Computed values

With vdW-DF2, we obtain for orthorhombic MgRh4Al3 in Cmmm (remark: doubtful: it includes the strain energy of another functional's geometry) a ΔH_f of -0.95 eV/atom.
Calculations on trigonal Ti2SnSe6 in P-31m (at 0.5 GPa) with DFT-LDA yield an average DOS within approximately ±0.2 eV of the Fermi level of 0.386 states/eV per atom.
Calculations on Re3SnS4Te4 in R3m with MACE-MPA-0 (machine-learned potential) yield a c44 of 8.38 GPa, a ν_H of 0.269, a longitudinal wave velocity of the polycrystalline aggregate of 2.434 km/s, a transverse sound velocity v_t of the polycrystalline aggregate of 1.369 km/s and a Θ_D (elastic) of 154.7 K.
Calculations on C5H10N2S2 in C2/c with MN15-L yield a theoretical minimum direct energy gap of 3.752 eV.
With DFT (PBEsol), we obtain for CoPtNi2Si4 in I4mm (I4mm order with 20% unlike pairs) (remark: doubtful: it relaxed to a cell whose proportions differ from the given one's by over 8%) an average DOS within approximately ±0.4 eV of the Fermi level of 0.371 states/eV per atom and an energy per atom referenced to the I4mm-ordered phase with 100% unlike pairs of 2.070 meV/atom.
With DFT-LDA, we obtain for tetragonal Fe5Pt3 in P4/mmm a magnetic moment per atom of 1.80 μB per atom.
With PET-OMat-S (machine-learned potential), we obtain for WTi2Al3 in Amm2 a K_0 of 134 GPa.
With HSEsol, we obtain for tetragonal CuAl8 in I4/mmm (+2% biaxial strain in the (001) plane, other dimensions held) a theoretical bandgap of 0.00 eV.
With hybrid DFT (HSE06), we obtain for monoclinic CaMgAg2Au3 in C2 (remark: doubtful) an average DOS within approximately ±0.2 eV of the Fermi level of 0.310 states/eV per atom.
Calculations on orthorhombic C2N2Te in Cmce with PBEsol0 yield an energy at which optical absorption first reaches 10 per micrometre of 5.737 eV, a reflectivity at 589 nm of 8.102 %, a refractive index n (λ = 589 nm) of 1.796, an extinction coefficient κ (λ = 589 nm) of 0.000, a refractive index n (λ = 193 nm) of 2.498 and an extinction coefficient κ (λ = 193 nm) of 0.598.
Calculations on Sr3Mn2O5 in Cmmm with DFT (PBEsol) yield a ΔH_f of -2.28 eV/atom.
Calculations on monoclinic C12H24MnN6O2S4 in P21/c with r2SCAN+D3(BJ) yield a max. atomic spin moment m_s of 4.344 Bohr magnetons.